Computed values

[r2SCAN with half a core hole] amorphous In-Ga mixed oxide with a molar In-to-Ga ratio of 1:2, O atom (of a hydroxyl; neighbours Ga at 1.97 Å (which has 5 O), Ga at 1.99 Å (6 O); H at 0.970 Å; 0.97 Å from the defect) at interstitial H (charge +1; as a hydroxyl; nearest metals Ga at 2.5 Å, Ga at 2.5 Å, Ga at 2.7 Å, Ga at 3.3 Å and Ga at 3.5 Å), smeared by 1 eV, energy axis anchored to the peak position measured for ZnO (remark: such values missed their lab check; a learned potential made the glass): onset of the O K-edge absorption (where the cross-section reaches 0.25 Mb) = 534.84 eV, centroid of the O K-edge absorption (over 528 to 548 eV) = 540.45 eV, peak energy of the O K-edge absorption (1st of 3 peaks) = 536.8 eV, peak energy of the O K-edge absorption (2nd of 3 peaks) = 540.9 eV, peak energy of the O K-edge absorption (3rd of 3 peaks) = 546.1 eV
[r2SCAN with a full core hole] amorphous In-Zn mixed oxide with a molar In-to-Zn ratio of 1:5, O atom (neighbours Zn at 1.94 Å (which has 4 O), Zn at 1.95 Å (4 O), Zn at 2.09 Å (5 O), In at 2.15 Å (5 O)), quenched, defect-free, sample ID 4, 1 eV broadening applied, energy calibrant: measured ZnO peak (remark: such values missed their lab check; a learned potential made the glass): onset of the O K-edge absorption (where the cross-section reaches 0.25 Mb) = 531.65 eV, centroid of the O K-edge absorption (over 528 to 548 eV) = 538.62 eV, peak energy of the O K-edge absorption (1st of 2 peaks) = 534.5 eV, peak energy of the O K-edge absorption (2nd of 2 peaks) = 538.4 eV
[r2SCAN with half a core hole] amorphous In-Zn oxide (In:Zn = 1:2), O atom (neighbours Zn at 1.96 Å (which has 4 O), Zn at 2.00 Å (4 O), Zn at 2.04 Å (4 O), In at 2.30 Å (6 O)), defect-free, quenched sample 2, 1 eV broadening, energy scale calibrated to ZnO's measured peak (remark: such values missed their lab check; a learned potential made the glass): onset of the O K-edge absorption (where the cross-section reaches 0.25 Mb) = 531.73 eV, centroid of the O K-edge absorption (over 528 to 548 eV) = 538.24 eV, peak energy of the O K-edge absorption (1st of 3 peaks) = 534.2 eV, peak energy of the O K-edge absorption (2nd of 3 peaks) = 536.6 eV, peak energy of the O K-edge absorption (3rd of 3 peaks) = 543.0 eV
[r2SCAN with half a core hole] amorphous mixed oxide of indium, gallium and zinc in the atomic proportions 3:2:1, O atom (of a hydroxyl; neighbours Zn at 2.03 Å (which has 3 O), In at 2.23 Å (6 O); H at 0.985 Å; 0.98 Å from the defect) at interstitial H (charge +1; as a hydroxyl; nearest metals Zn at 2.4 Å, In at 2.6 Å, Zn at 2.8 Å, Ga at 3.2 Å and Ga at 3.4 Å), smeared by 1 eV, energy axis anchored to the peak position measured for ZnO (remark: such values missed their lab check; a learned potential made the glass): onset of the O K-edge absorption (where the cross-section reaches 0.25 Mb) = 532.88 eV, centroid of the O K-edge absorption (over 528 to 548 eV) = 539.73 eV, peak energy of the O K-edge absorption (1st of 3 peaks) = 534.4 eV, peak energy of the O K-edge absorption (2nd of 3 peaks) = 540.6 eV, peak energy of the O K-edge absorption (3rd of 3 peaks) = 545.0 eV
[r2SCAN with half a core hole] amorphous In-Ga mixed oxide with a molar In-to-Ga ratio of 1:5, O atom (neighbours Ga at 1.82 Å (which has 4 O), Ga at 1.90 Å (5 O), Ga at 1.92 Å (5 O)), quenched, defect-free, sample ID 8, 1 eV broadening applied, energy calibrant: measured ZnO peak (remark: such values missed their lab check; a learned potential made the glass): onset of the O K-edge absorption (where the cross-section reaches 0.25 Mb) = 532.83 eV, centroid of the O K-edge absorption (over 528 to 548 eV) = 539.73 eV, peak energy of the O K-edge absorption (1st of 2 peaks) = 534.7 eV, peak energy of the O K-edge absorption (2nd of 2 peaks) = 538.7 eV
[r2SCAN with a full core hole] amorphous mixed oxide of indium, gallium and zinc in the atomic proportions 5:1:6, O atom (neighbours Zn at 1.96 Å (which has 4 O), Zn at 1.98 Å (4 O), Zn at 2.03 Å (5 O), In at 2.14 Å (5 O)), quenched, defect-free, sample ID 7, 1 eV broadening applied, energy calibrant: measured ZnO peak (remark: such values missed their lab check; a learned potential made the glass): onset of the O K-edge absorption (where the cross-section reaches 0.25 Mb) = 532.20 eV, centroid of the O K-edge absorption (over 528 to 548 eV) = 538.75 eV, peak energy of the O K-edge absorption (1st of 2 peaks) = 534.2 eV, peak energy of the O K-edge absorption (2nd of 2 peaks) = 546.8 eV
[LAK with a full core hole on r2SCAN geometries] amorphous mixed oxide of indium, gallium and zinc in the atomic proportions 1:3:2, O atom (of a hydroxyl; neighbours Ga at 1.95 Å (which has 5 O), Ga at 1.99 Å (5 O); H at 0.974 Å; 0.97 Å from the defect) at interstitial H (charge +1; as a hydroxyl; nearest metals Ga at 2.5 Å, Ga at 2.5 Å, Ga at 3.3 Å, Zn at 3.4 Å and Ga at 3.5 Å), smeared by 1 eV, energy axis anchored to the peak position measured for ZnO (remark: such values missed their lab check; a learned potential made the glass): onset of the O K-edge absorption (where the cross-section reaches 0.25 Mb) = 533.85 eV, centroid of the O K-edge absorption (over 528 to 548 eV) = 539.34 eV, peak energy of the O K-edge absorption (1st of 2 peaks) = 536.0 eV, peak energy of the O K-edge absorption (2nd of 2 peaks) = 544.8 eV
[LAK with a full core hole on r2SCAN geometries] amorphous InGaZnO4 of low density (5.24 g/cm³), O atom (neighbours In at 2.07 Å (which has 5 O), In at 2.13 Å (6 O), In at 2.15 Å (5 O)), defect-free, quenched sample 6, 1 eV broadening, energy scale calibrated to ZnO's measured peak (remark: such values missed their lab check; a learned potential made the glass): onset of the O K-edge absorption (where the cross-section reaches 0.25 Mb) = 530.98 eV, centroid of the O K-edge absorption (over 528 to 548 eV) = 538.22 eV, peak energy of the O K-edge absorption (1st of 4 peaks) = 532.5 eV, peak energy of the O K-edge absorption (2nd of 4 peaks) = 537.7 eV, peak energy of the O K-edge absorption (3rd of 4 peaks) = 540.1 eV, peak energy of the O K-edge absorption (4th of 4 peaks) = 545.2 eV